DFT results

Task: estimate the r2SCAN on HSE06 geometries result for the niobium-silicon pair (NbHf–SiHf) in baddeleyite-type HfO2 (charge -2, spin 1/2, about C1 symmetry, nucleus: O with 1 Si at 1.65 Å, 1 Hf at 2.11 Å and 1 Nb at 2.16 Å, 2.16 Å from the atom with the most spin) (remark: may be spin-contaminated).
Answer: oxygen-17 quadrupole coupling constant (QCC) -3.11 MHz and net spin within the atom's Voronoi cell 0.018 electrons

Task: estimate the r2SCAN on HSE06 geometries result for the magnesium-nitrogen pair (MgAl–NO) in θ-Al2O3 (charge +1, spin 1/2, on the O site with 3 Al at a mean 1.83 Å and the Al site with 6 O at a mean 1.93 Å, about C1 symmetry, nucleus: O with 3 Al at 1.78 to 2.02 Å and 1 Mg at 2.02 Å, 3.08 Å from the atom with the most spin).
Answer: oxygen-17 quadrupole coupling constant (QCC) 2.39 MHz and net spin within the atom's Voronoi cell 0.012 electrons

Q: What does r2SCAN on HSE06 geometries give for the silicon-oxygen pair (Si_Zr–O_i) in baddeleyite (ZrO2) (charge -1, spin 1/2, about C1 symmetry, nucleus: O with 1 Si at 1.63 Å and 1 Zr at 2.26 Å, part of the defect and with the most spin) (remark: this charge is never the stable one)?
A: The oxygen-17 quadrupole coupling constant (QCC) is -6.15 MHz and the net spin within the atom's Voronoi cell is 0.459 electrons.

Q: What does r2SCAN on HSE06 geometries give for Fe on Ga's site next to Li on Ga's site in β-Ga2O3 (space group C2/m) (charge -1, spin 2, on the Ga site with 4 O at a mean 1.84 Å and the Ga site with 6 O at a mean 2.00 Å, about C1 symmetry, nucleus: O with 3 Ga at 1.86 to 2.07 Å and 1 Fe at 2.12 Å, 2.12 Å from the atom with the most spin)?
A: The oxygen-17 quadrupole coupling constant (QCC) is -2.21 MHz and the net spin within the atom's Voronoi cell is 0.059 electrons.